DFT results

| Compound | Space group | Case | Method | a-axis κph within one 100 nm crystallite [W/(m·K)] | Grain-interior phonon thermal conductivity parallel to b at 100 nm grain size [W/(m·K)] | Intragrain lattice thermal conductivity along c for a grain size of 100 nm [W/(m·K)] |
|---|---|---|---|---|---|---|
| Al2SiTe | I-42d | at a temperature of 600 K | r²SCAN+rVV10 | 3.8 | 3.8 | 3.3 |